PBEsol run on α-cristobalite SiO2(101) slab bearing 4.9 single silanols (≡Si-OH) per square nanometer of surface, band of the O-H stretch of hydrogen-bonded OH bonded to Si (the higher in wavenumber of 2 such; one mode per cell) at the reacting site after the step O-H* + SiMe3(OMe) → O-SiMe2(OMe)* + CH4, in-plane cell area of 1.6 nm² (remark: the product may have lower forms) finished: mean length of the stretching bonds = 0.987 Å